Simulation summary

1. Na3VO4·3H2O in R3: the RPA on the volume (on PBEsol's orbitals) volume by the RPA 9.47 Å³ per atom
2. FeCoP in Pnma, (112) surface: r²SCAN work function 4.6 eV
3. (201) ordered PtIn1.5Al0.5 surface in Ibam: r²SCAN work function 4.4 eV
4. MgSe (magnesium selenide) in Fm-3m: r²SCAN density 3.03 g/cm³, energy above competing phases 147 meV/atom, cohesive energy 3.44 eV/atom [expt.: MgSe (cubic): density = 4.2 g/cm³; MgSe (phase not stated): cohesive energy = 662 kJ/mol, or 3.43 eV per atom (heats of formation)]
5. MgHfZn2 in Pmmn: GGA-PBEsol computed band gap 0.0 eV
6. AlGe2N3 in Pmn21: r²SCAN volume 13 Å³ per atom
7. Sc4Mg3Ag3 intermetallic in P4mm: r²SCAN formation energy -0.2 eV per atom
8. BeB2O4 in Pc: derived from r2SCAN and from AFQMC on cohesion (with the RPA's size correction) cohesive energy per volume by AFQMC 0.929 eV/Å³
9. BaSrCu2S3 (barium strontium copper sulfide) in P21: HSE formation energy -1.4 eV per atom
10. Cs9(CN)2Cl7 in P31m: diffusion Monte Carlo on cohesion (with LDA's fixed nodes, against r2SCAN) correction by diffusion Monte Carlo to the cohesive energy 0.09 eV per atom
11. Y4MnFe3O12 (yttrium manganese iron oxide) in P21/c: r²SCAN bulk modulus 186 GPa
12. NiRhSe4 (nickel rhodium selenide) in P21/c: r²SCAN bulk modulus 92 GPa
13. CrZnP2 (chromium zinc phosphide) in P63/mmc: r²SCAN formation energy -0.2 eV per atom
14. NiAs-type CrTe: r²SCAN largest atomic moment 3.86 μB, magnetisation 0.98 T, size of the spin polarisation at Fermi level 100 %, lead of parallel spins over the best other order 89.2 meV per magnetic atom [expt.: ordered moment = 2.45 μB (NiAs type, for Cr), saturation magnetisation = 0.302 T (298 K)]
15. chalcopyrite-type LiPN2: the RPA on formation and cohesion (on r2SCAN's orbitals) formation energy by the RPA -0.85 eV per atom, cohesive energy by the RPA 4.43 eV per atom
16. TiFeAl2 intermetallic in I4/mmm: r²SCAN volume 14 Å³ per atom